DFT results

We ran PET-OMat-S (machine-learned potential) on Rh₅Ge₃ [Cmmm] and found that its modulus of rigidity (Hill average) is 73.52 GPa, its E_Hill is 194.6 GPa, its νH is 0.324, its polycrystalline longitudinal elastic wave velocity vl is 5.165 km/s, its polycrystalline shear wave velocity is 2.637 km/s and its θD from elastic constants is 361.7 K.
When ZrTe [P4/nmm] is calculated with DFT (PBEsol), the modulus of rigidity (Hill average) is 42.67 GPa, the E_Hill is 104.3 GPa, the C11 is 155.6 GPa, the C12 is 83.82 GPa, the C13 is 30.89 GPa and the C33 is 57.87 GPa.
When Zr₂CrFe₃ [R3̄m] is calculated with SevenNet-0 (machine-learned potential) (remark: not the ground state), the modulus of rigidity (Hill average) is 44.92 GPa, the E_Hill is 121.3 GPa, the C11 is 213.3 GPa, the C12 is 118.5 GPa, the C13 is 96.75 GPa and the C33 is 178.1 GPa.
We ran MACE-MPA-0 (machine-learned potential) on MnPdPt₂O₆ [Cmmm] (remark: not the ground state) and found that its modulus of rigidity (Hill average) is 64.60 GPa, its E_Hill is 172.3 GPa, its highest zone-center phonon frequency of the computed cell is 663.9 cm⁻¹, its mixing energy relative to MnPt₃O₆ and MnPd₃O₆ in the Cmmm structure is -31.48 meV per atom, its νH is 0.334 and its polycrystalline longitudinal elastic wave velocity vl is 5.322 km/s.
When SrTaO3 [P4/mbm] is calculated with MACE-MPA-0 (machine-learned potential), the modulus of rigidity (Hill average) is 67.38 GPa, the E_Hill is 178.6 GPa, the C11 is 232.3 GPa, the C12 is 135.4 GPa, the C13 is 116.4 GPa and the C33 is 343.6 GPa.
When MgYPd₂ [Fm3̄m] is calculated with PET-OMAD-S (machine-learned potential), the modulus of rigidity (Hill average) is 24.52 GPa, the E_Hill is 67.67 GPa, the C11 is 121.2 GPa, the C12 is 80.25 GPa, the C44 is 27.68 GPa and the νH is 0.380.
When LaCo₂NiCu₂ [Cccm] is calculated with PET-OMat-S (machine-learned potential), the modulus of rigidity (Hill average) is 48.01 GPa, the E_Hill is 126.7 GPa, the highest zone-center phonon frequency of the computed cell is 283.7 cm⁻¹, the mixing energy relative to LaNi₃Cu₂ and LaCo₃Cu₂ in the P6/mmm structure is 22.50 meV per atom, the νH is 0.319 and the polycrystalline longitudinal elastic wave velocity vl is 4.681 km/s.
We ran PET-OMat-S (machine-learned potential) on WCuIrRh [I-4m2] and found that its modulus of rigidity (Hill average) is 117.1 GPa, its E_Hill is 306.5 GPa, its C11 is 352.4 GPa, its C12 is 207.2 GPa, its C13 is 222.7 GPa and its C33 is 404.8 GPa.